DFT results

| formula | system | functional | remark | log10 of the defect's diffusivity in cm²/s (charge +1, at 100 °C) | log10 of the defect's diffusivity in cm²/s (charge +1, at 200 °C) | log10 of the defect's diffusivity in cm²/s (charge +1, at 300 °C) | log10 of the defect's diffusivity in cm²/s (charge +1, at 400 °C) |
|---|---|---|---|---|---|---|---|
| interstitial H in a-InGaZnO4 cooled at a rate of 3 K ps⁻¹ | independent structural model 7 with 168 atoms | DD-PBE0 + transition-state theory with r²SCAN prefactors | a learned potential made the glass; the activation energy is too high, to judge by measurements | -15.1 | -12.2 | -10.4 | -9.1 |